Calculated properties

SnPbGe2 (Cc) was studied in SevenNet-0 (machine-learned potential), where its cell volume per atom equals 32.0 Å^3/atom.